Compound & Space group & System & Method & Remark & IP [eV] \\
\hline
orthorhombic Cd$_3$SeTe$_2$(010) slab & Imm2 & 6.7 Å film & HSE06@PBE & - & 5.89 \\
rhombohedral ordered GaTe$_{0.5}$Se$_{0.5}$ & R3m & two-dimensional crystal, 2 layers & PBE+D3(BJ) & doubtful & 4.79 \\
trigonal Si$_3$H & P$\bar{3}$m1 & two-dimensional crystal, 1 layer & r2SCAN & - & 4.78 \\
BiSbSeTe$_2$ & - & neutral missing Te atom (next to 2 Bi and 1 Sb) in a sheet, 20-atom cell & LDA & doubtful & 4.96 \\